Simulation summary

We ran PBEsol on AgRbK2Cl4 (space group P2/m) and found that its shear modulus (Hill average) is 7.45 GPa, its Young's modulus (Hill average) is 19.01 GPa, its median energy of the optical transitions is 9.194 eV, its Poisson's ratio (Hill average) is 0.276 and its longitudinal speed of sound in a polycrystal is 2.873 km/s.

When PtS₆Sn₂ (space group C2/m, No. 12) (-1.5% biaxial (001) strain at constant perpendicular cell length) is calculated with rev-vdW-DF2, the computed band gap is 0.97 eV.

When CoFe₃Si₄ (space group R3, No. 146) ((0001) in-plane biaxial strain of +2.4%) is calculated with OFR2, the net magnetic moment is 0.37 μB/atom.

We ran r²SCAN on ordered In₀.₅Al₀.₅P₀.₅Sb₀.₅ (space group P2₁/m, No. 11) and found that its density of states within about 0.2 eV of the Fermi level is 0.280 states/eV per atom.

We ran HISS on C₂Nb₃Sn₂Ti (space group P3m1, No. 156) and found that its volume is 15.3 Å³/atom.

We ran PBEsol on VSn4 (space group I-42m) and found that its lattice constant a is 6.040 Å, its lattice constant c is 6.477 Å, its density is 7.389 g/cm³, its mean distance to the nearest neighbour is 2.720 Å, its shortest distance from V to its first shell of neighbours is 2.720 Å and its longest distance from V to its first shell of neighbours is 2.745 Å.

We ran r²SCAN on Al₆CoNiPt₂ (space group Pm, No. 6) ((001) in-plane biaxial strain of +1.5%) and found that its volume is 15.0 Å³/atom.

When Cd3ZnS4 (space group R-3m) (at 12 GPa) is calculated with WC, the volume is 16.9 Å³/atom.

When CuAu-type In₀.₅Ga₀.₅P is calculated with PBEsol, the formation energy is -0.28 eV/atom.

We ran N12 on La2Rh (space group R-3m) and found that its density of states within about 0.2 eV of the Fermi level is 1.206 states/eV per atom and its mean Fermi velocity is 3.134 10⁵ m/s.

We ran HSE06 on BaGd₂Se₃ (space group P-3m1, No. 164) (at the lattice parameters of BaLa₂Se₃) and found that its density of states within about 0.2 eV of the Fermi level is 0.370 states/eV per atom, its spin polarisation near the Fermi level is 11.86 % and its largest spin moment on one atom is 6.984 μB.

We ran PBEsol on ordered Na₀.₅Li₀.₅CaI₃ (space group R3, No. 146) and found that its formation energy is -1.63 eV/atom.

We ran r²SCAN on CoNi₂PtSi₅ (space group P3m1, No. 156) and found that its volume is 13.3 Å³/atom.

We ran r²SCAN on O₄Sc₆Te (space group C2/m, No. 12) and found that its density of states within about 0.4 eV of the Fermi level is 0.386 states/eV per atom.

We ran LDA on MnSe₃Ta (space group P2₁/m, No. 11) and found that its density of states within about 0.2 eV of the Fermi level is 0.568 states/eV per atom and its largest spin moment on one atom is 3.183 μB.

In the lab, unstrained KBr (NaCl structure, Fm-3m) shows a band gap of 7.49 eV. When NaCl-type potassium bromide (uniaxially strained by +3% along [111], zero transverse strain) is calculated with AM05, the computed smallest direct gap is 4.444 eV.